orthorhombic Pa3Mn2Al3 [Cmcm]; r²SCAN; G 42 GPa; Young's modulus E 108 GPa
rhombohedral Hf3ZrC2 [R-3m]; r2SCAN+rVV10; G 70 GPa; Young's modulus E 181 GPa
CuSbAs2 [P21/c]; r²SCAN; G 30 GPa; Young's modulus E 77 GPa
Mg2CdTe3 [Cc]; r2SCAN+rVV10; G 13 GPa; Young's modulus E 36 GPa
tetragonal CsYSe4 [P4/nbm]; r²SCAN; G 21 GPa; Young's modulus E 53 GPa
tetragonal Mn31InN32 [I4/mmm]; r²SCAN; G 125 GPa; Young's modulus E 310 GPa
Sr3CaV12O32 [C2/m]; r2SCAN+U; G 37 GPa; Young's modulus E 92 GPa
trigonal LiNiBi2 [P-3m1]; r²SCAN; G 25 GPa; Young's modulus E 64 GPa